Computed values

According to r2SCAN+rVV10, the reaction MoCl5 → MoCl4* + Cl* (dissociative adsorption) on bare Ag(111) (1.15 nm² cell) has a zero-point energy correction to the activation energy from the adsorbed state of -0.01 eV, a ZPE contribution to the saddle-point energy relative to the separated reactants of -0.02 eV, a zero-point correction to E_ads before reaction of -0.01 eV and a difference in zero-point energy between the product and the separated reactants (product minus reactants) of -0.02 eV.
At the r2SCAN+rVV10 level, Mg_6 cluster on the clean MgO(100) surface (most favorable stacked or standing-up configuration) shows a minimum intra-cluster Mg-Mg bond length of 2.92 Å, a shortest bond length to surface O of 2.11 Å, a ms of the cluster (Hirshfeld, net) of 1.1 μ_B and a cluster/support interaction energy with the isolated cluster kept at its adsorbed geometry (positive for attraction) of 2.79 eV.
At the r2SCAN level, an O atom (bonded to 1 In and 2 Ga; 2.91 Å from the defect) at an O vacancy holding one H (charge +1; as H on metal; the missing O was bonded to 2 Ga and 1 Zn; nearest metals Ga at 1.8 Å, Ga at 1.9 Å, Zn at 2.2 Å, Ga at 2.9 Å and Zn at 3.4 Å) in amorphous In-Ga-Zn oxide (In:Ga:Zn = 1:3:2) (remark: not checked against measurements; a learned potential made the glass; without the cell's charged background, about 0.2 eV higher per unit of positive charge; with the core hole its sign may differ) shows an O 1s binding energy shift without final-state effects, relative to the O average in the defect-free film of -0.16 eV and an initial-state oxygen 1s core-electron binding energy minus that of the same atom without the defect of 0.12 eV.
According to HSE06, the B_{C}–B_{C} center in 3C-silicon carbide [#216] (3C polytype, charge +1, spin 1/2, about Cs symmetry, nucleus: Si with 3 C at 1.86 to 1.90 Å and 1 B at 2.14 Å, 2.14 Å from the atom with the most spin, mean of 2 alike) (remark: probably depends on the cell's size) has a net spin within the atom's Voronoi cell of 0.029 electrons, a s-orbital spin population in the atom's PAW sphere of 0.001 electrons, a p-orbital spin population in the atom's PAW sphere of 0.015 electrons and a Nd↑ − Nd↓ in the atom's PAW sphere of 0.004 electrons.
At the harmonic transition-state theory on r2SCAN+rVV10//rev-vdW-DF2 level, the reaction cyclo[CH(Si)CHCHCHCH]* → (Cp)* + Si* on Mo/Si-terminated tetragonal MoSi2(110) (remark: the same calculation in rev-vdW-DF2 missed its lab check on barriers) shows a log10(k1/s⁻¹), forward step, T = 200 °C of 8.4, a log10(k1/s⁻¹), forward step, T = 300 °C of 9.2, a log10(k1/s⁻¹), forward step, T = 400 °C of 9.8 and a log10 of the site-normalized backward rate constant in s⁻¹ at unit coverages, 300 °C of 7.1.
At the r2SCAN level, a Ga atom (bonded to 5 O; to 4 O without the defect; 3.50 Å from the defect) at an O vacancy holding one H (charge -1; as H on metal; the missing O was bonded to 2 Ga and 1 Zn; nearest metals Ga at 1.4 Å, Ga at 1.8 Å, Zn at 2.8 Å, Ga at 3.2 Å and Ga at 3.3 Å) in amorphous GaZnO_x (Ga/Zn = 5/1) (remark: such values missed their lab check; a learned potential made the glass; metals trap two of the electrons) shows a C_Q(⁷¹Ga) of 12.8 MHz and an EFG tensor asymmetry of 0.23.
According to LAK with a full core hole on r2SCAN geometries, an O atom (neighbours Ga at 1.90 Å (which has 4 O), Zn at 2.07 Å (4 O), Zn at 2.19 Å (4 O), In at 2.28 Å (5 O)) in amorphous In-Ga-Zn oxide (In:Ga:Zn = 5:1:6) (defect-free, quenched sample 5, 1 eV broadening, energy scale calibrated to ZnO's measured peak) (remark: such values missed their lab check; a learned potential made the glass) has an O K-edge XANES onset energy at σ = 0.25 Mb of 531.81 eV, an E_centroid (O K-edge XAS, 528–548 eV) of 538.02 eV, an energy position of peak 1 of 3 in the O K-edge X-ray absorption near-edge structure of 533.7 eV, a position of the 2nd of 3 oxygen K-edge absorption peaks of 536.4 eV and an E_peak (O K-edge absorption, peak 3 of 3) of 541.9 eV.
According to r2SCAN, polar orthorhombic (Pca21) HfO2 with Ca on 3.12% of the cation sites and Mo on 3.12% of the cation sites (stress-free, one quasi-random Hf30CaMoO64 cell, lowest unconstrained path found for polarization reversal in 32 formula units) (remark: not checked against measurements) has a transition-state energy for polarization switching, relative to the initial polar state of 44.0 meV per formula unit.
At the level of a mean-field microkinetic model on rev-vdW-DF2 (worse than guessing on published processes), thermal ALD of TiAl on Al-terminated γ-TiAl(110) from Ti(N(CH3)2)2Cl2, then Al(C2H5)3 (doses: 10 Pa for 2 s then 100 Pa for 10 s, with 5 s purges) (remark: this model missed its lab check; growth from the precursor alone may be false; the model has no sink for the precursor's carbon, so any that stays limits growth; saturation is unsure, as dense layers rebuild the surface; the cycles deposit an excess of the co-reactant's metal, with solid AlN favoured; the co-reactant alone keeps depositing its own metal) shows a net growth per cycle (GPC) of Al at 400 °C of 20 atoms/nm² and a net growth per cycle (GPC) of Ti at 400 °C of 0.00 atoms/nm².
At the r2SCAN with semicore states level, an In atom (bonded to 6 O at 2.10 to 2.50 Å) in amorphous InZnO_x (In/Zn = 2/1) (quenched structure 5, no defects) (remark: such values missed their lab check, which had only other elements; a learned potential made the glass) shows a C_Q(¹¹⁵In) of -232 MHz.
At the r2SCAN level, the Ta-O pair (Ta on Mo's site and interstitial O) in Mo [Im-3m] (108-site supercell) (remark: not checked against measurements; only an order of magnitude, with no vibrational entropy) shows an equilibrium log₁₀[c_pair/(c1 c2)] in dilute solution at 100 °C (c1 and c2 for unpaired atoms, all concentrations per host atom) of 4.5 and an equilibrium log₁₀[c_pair/(c1 c2)] in dilute solution at 400 °C (c1 and c2 for unpaired atoms, all concentrations per host atom) of 2.8.
According to HISS + one-dimensional multiphonon theory with HSE06 coupling, the F_{O}–H_{i} center in quartz (silicon dioxide) [#154] (total magnetic moment 1 μB for q = +1 and 0 μB for q = 0) (remark: one charge is never the lowest (negative U); one vibration describes it poorly; other routes probably dominate; such values missed their lab check badly, and real capture can be far faster) has a direct nonradiative multiphonon electron capture cross section at T = 300 K, initial charge state +1 of 1.9e-23 cm².